the reaction CFC(O)O* → CC(O)O* + F* on Ru(0001); RPBE//rev-vdW-DF2; ETS − EIS, with the adsorbed reactant as initial state: 0.34 eV
dissociation of surface-bound cyclo[CH2CH2CH2CH2CH2] into cyclo[CH2CH2CH2CH2CH]* and H* on Al3Ti(110) terminated by Al; rev-vdW-DF2 (remark: this method missed its lab check); ETS − EIS, with the adsorbed reactant as initial state: 1.50 eV; transition-state energy referenced to the vapour-phase reactant: 1.11 eV
dissociation of adsorbed SiH into adsorbed H and Si on Si-terminated tetragonal MoSi2(112); optB88-vdW//rev-vdW-DF2 (remark: the same calculation in rev-vdW-DF2 missed its lab check; the surface itself rearranges; the saddle is mainly another motion than the bond's breaking); ETS − EIS, with the adsorbed reactant as initial state: 0.46 eV
formation of EtCp_ads and H_ads from EtCpH_ads on the Mo(110) slab, EtCpH: 1-ethylcyclopentadiene; r2SCAN+rVV10//rev-vdW-DF2 (remark: the same calculation in rev-vdW-DF2 missed its lab check); ETS − EIS, with the adsorbed reactant as initial state: 0.27 eV; transition-state energy referenced to the vapour-phase reactant: -2.62 eV
cyclo[C(C)CCHCHCH]* → CCHCHCHCC* on Rh(211); rev-vdW-DF2 (remark: this method missed its lab check); ETS − EIS, with the adsorbed reactant as initial state: 0.71 eV
WF2_ads → WF_ads + F_ads on silicon-terminated tetragonal WSi2(112); r2SCAN+rVV10//rev-vdW-DF2 (remark: the same calculation in rev-vdW-DF2 missed its lab check); ETS − EIS, with the adsorbed reactant as initial state: 0.03 eV
reaction Al(N(CH3)2)2* → Al(N(CH3)2)* + N(CH3)2* on Al-terminated RuAl(100); optB88-vdW//rev-vdW-DF2 (remark: the same calculation in rev-vdW-DF2 missed its lab check); ETS − EIS, with the adsorbed reactant as initial state: 0.92 eV
loss of one H atom from adsorbed CH3C to the surface, forming CH2C* and H*, on Si-terminated TiSi2 (C54) (111); RPBE//rev-vdW-DF2; ETS − EIS, with the adsorbed reactant as initial state: 0.73 eV
surface reaction Ir(CH2CHCH2)2_ads → Ir(CH2CHCH2)(CH2CCH2)_ads + H_ads on single-crystal Ir(211); rev-vdW-DF2 (remark: this method missed its lab check); ETS − EIS, with the adsorbed reactant as initial state: 0.60 eV
splitting of surface-bound SiHOC(CH3)(CHC(CH3)(O)) into surface-bound acac and SiH fragments on the CoSi2(111) slab terminated by silicon, acac: acetylacetonate; r2SCAN+rVV10//rev-vdW-DF2 (remark: the same calculation in rev-vdW-DF2 missed its lab check; the barrier may be too low, as DFT didn't follow the whole path); ETS − EIS, with the adsorbed reactant as initial state: 1.31 eV
surface reaction CHCC_ads → CH_ads + C2_ads on NbSi2(10-12), Si termination; optB88-vdW//rev-vdW-DF2 (remark: the same calculation in rev-vdW-DF2 missed its lab check; the surface itself rearranges); ETS − EIS, with the adsorbed reactant as initial state: 1.39 eV
surface reaction SiClF* → SiF* + Cl* on the Ni-terminated δ-Ni2Si(100) surface (axes b < a < c); optB88-vdW//rev-vdW-DF2 (remark: the same calculation in rev-vdW-DF2 missed its lab check); ETS − EIS, with the adsorbed reactant as initial state: 0.14 eV
SiHCl3* -> SiHCl2* + Cl* on RhSi(011) with the MnP structure, Si-terminated, in the b < a < c setting; rev-vdW-DF2 (remark: this method missed its lab check; the path may rise further; only an estimate, as no saddle converged); ETS − EIS, with the adsorbed reactant as initial state: 0.16 eV; transition-state energy referenced to the vapour-phase reactant: -0.34 eV
surface reaction AlCl_ad → Al_ad + Cl_ad on the Al termination of Al3Ta(110); optB88-vdW//rev-vdW-DF2 (remark: the same calculation in rev-vdW-DF2 missed its lab check; the saddle is mainly another motion than the bond's breaking); ETS − EIS, with the adsorbed reactant as initial state: 0.16 eV; transition-state energy referenced to the vapour-phase reactant: -1.25 eV
the reaction Al(N(CH3)2)2(iPr-amd)* → Al(N(CH3)2)(iPr-amd)* + N(CH3)2* on Al/Ni-terminated NiAl(110), iPr-amd: N,N'-diisopropylacetamidinate; rev-vdW-DF2 (remark: this method missed its lab check); ETS − EIS, with the adsorbed reactant as initial state: 0.31 eV; transition-state energy referenced to the vapour-phase reactant: -1.68 eV
CH2CCC* dissociation into CH2C* and C2* on the Co/Si-terminated CoSi(100) surface; r2SCAN+rVV10//rev-vdW-DF2 (remark: the same calculation in rev-vdW-DF2 missed its lab check; the slab's lower magnetic state isn't used); ETS − EIS, with the adsorbed reactant as initial state: 1.18 eV